{"compound": "Sn2GeSiO8", "space_group": "C2", "system": "Ge_{i}^{×} defect, vs. pure elements, 24 atoms/cell", "method": "LAK", "remark": "doubtful: it includes the strain energy of another functional's geometry", "energy of formation [eV]": 1.4}
{"compound": "wurtzite boron nitride", "system": "B_{i}^{×} defect, 36-atom supercell, N-rich conditions", "method": "DFT-PBEsol", "energy of formation [eV]": 14.7}
{"compound": "2H-CuAlO2", "space_group": "P63/mmc", "system": "neutral F interstitial, 32-atom cell, from the pure elements", "method": "SevenNet-l3i5+D3(BJ) (machine-learned potential)", "energy of formation [eV]": -0.9}
{"compound": "ScInN2 (scandium indium nitride)", "space_group": "R-3m", "system": "Li_{i}^{×} defect, +1.6% equibiaxial strain in (0001) ∥ cubic {111}, supercell size: 28 atoms, pure elemental reservoirs", "method": "DFT-r2SCAN", "remark": "doubtful: it includes the strain energy of another functional's geometry", "energy of formation [eV]": 3.4}
{"compound": "ScGaAl2N4", "space_group": "Pm", "system": "neutral N vacancy (next to 3 Al and 1 Ga), 32-atom cell, from the pure elements", "method": "SCAN", "remark": "doubtful: it includes the strain energy of another functional's geometry", "energy of formation [eV]": 5.6}
{"compound": "Ge2Si7C3", "space_group": "Cm", "system": "neutral Ge-on-C antisite (site 1 of 3), 36-atom cell, from the pure elements", "method": "MACE-MPA-0 (machine-learned potential)", "energy of formation [eV]": -0.8}
{"compound": "cubic copper nitride", "system": "F_{i}^{×} defect, 32-atom supercell, Cu-rich conditions", "method": "DFT-r2SCAN", "energy of formation [eV]": -2.4}
{"compound": "Sr2FeH6 (strontium iron hydride)", "space_group": "Fm-3m", "system": "v_{Fe}^{×} defect, vs. pure elements, 36 atoms/cell", "method": "DFT-r2SCAN", "energy of formation [eV]": 4.6}
{"compound": "intermetallic Na3AgIn2", "space_group": "Fd-3m", "system": "Na_{In}^{×} defect, vs. pure elements, 24 atoms/cell", "method": "DFT-PBE", "remark": "doubtful: it includes the strain energy of another functional's geometry", "energy of formation [eV]": 0.5}
{"compound": "intermetallic Mg5In", "space_group": "P-62m", "system": "In_{Mg}^{×} defect (next to 2 In and 10 Mg), 36-atom supercell, Mg-rich conditions", "method": "DFT-PBEsol", "energy of formation [eV]": 0.2}
{"compound": "W4S5Se3", "space_group": "Pm", "system": "neutral W interstitial, 24-atom cell, from the pure elements", "method": "DFT-PBE", "remark": "doubtful: it includes the strain energy of another functional's geometry", "energy of formation [eV]": 4.6}
{"compound": "Hf2ZrSnO8 (hafnium zirconium tin oxide)", "space_group": "Fmm2", "system": "Sn_{i}^{×} defect, vs. pure elements, 24 atoms/cell", "method": "SCAN", "remark": "doubtful: it includes the strain energy of another functional's geometry", "energy of formation [eV]": 9.5}
{"compound": "Ti6Hf2CN7", "space_group": "I4/mmm", "system": "v_{N}^{×} defect (site 2 of 3), vs. pure elements, 32 atoms/cell", "method": "MACE-MPA-0 (machine-learned potential)", "energy of formation [eV]": 2.8}
{"compound": "Sn3GeSi8", "space_group": "Cm", "system": "Sn_{Si}^{×} defect (site 4 of 8), vs. pure elements, 36 atoms/cell", "method": "MACE-MPA-0 (machine-learned potential)", "energy of formation [eV]": 0.1}
{"compound": "intermetallic MgCd", "space_group": "P3m1", "system": "v_{Cd}^{×} defect (site 3 of 3), 24-atom supercell, Mg-rich conditions", "method": "MACE-MPA-0 (machine-learned potential)", "energy of formation [eV]": 0.5}
{"compound": "Ga2In2P3As", "space_group": "R3m", "system": "v_{In}^{×} defect (next to 4 P), vs. pure elements, 32 atoms/cell", "method": "PET-OMat-S (machine-learned potential)", "energy of formation [eV]": 3.6}
{"compound": "Nb2CuAl", "space_group": "Pmmm", "system": "neutral Nb-on-Cu antisite, 32-atom cell, from the pure elements", "method": "AM05", "remark": "doubtful: it includes the strain energy of another functional's geometry", "energy of formation [eV]": 0.3}
{"compound": "thortveitite (Sc2Si2O7)", "space_group": "C2/m", "system": "neutral Sc-on-Si antisite, 33-atom cell, from the pure elements", "method": "r²SCAN+rVV10", "remark": "doubtful: it includes the strain energy of another functional's geometry", "energy of formation [eV]": 2.9}
{"compound": "magnesium metavanadate (MgV2O6)", "space_group": "C2/m", "system": "Va_{O}^{×} defect (2-fold site), vs. pure elements, 27 atoms/cell", "method": "DFT-PBEsol", "energy of formation [eV]": 4.6}
{"compound": "GST124 (GeSb2Te4)", "space_group": "R-3m", "system": "Ge_{Te}^{×} defect (next to 3 Sb and 3 Te), vs. pure elements, 28 atoms/cell", "method": "DFT-PBE", "energy of formation [eV]": 0.0}
{"compound": "antifluorite magnesium germanide", "space_group": "Fm-3m", "system": "v_{Mg}^{×} defect, 24-atom supercell, Ge-rich conditions", "method": "revTPSS", "remark": "doubtful: it includes the strain energy of another functional's geometry", "energy of formation [eV]": 1.3}
{"compound": "TiSn2Se6 (titanium tin selenide)", "space_group": "P-3m1", "system": "F_{i}^{×} defect, vs. pure elements, 36 atoms/cell", "method": "PBE+D3(BJ)", "remark": "doubtful: the cell, or its vacuum, may be too small for this result", "energy of formation [eV]": -1.6}
{"compound": "zinc blende cadmium oxide", "system": "v_{O}^{×} defect, 32-atom supercell, O-rich conditions", "method": "DFT-PBEsol", "energy of formation [eV]": 2.4}
{"compound": "Hf2Zr2NbN5 (hafnium zirconium niobium nitride)", "space_group": "R3m", "system": "v_{N}^{×} defect (next to 3 Nb and 3 Zr), vs. pure elements, 40 atoms/cell", "method": "DFT-r2SCAN", "energy of formation [eV]": 2.5}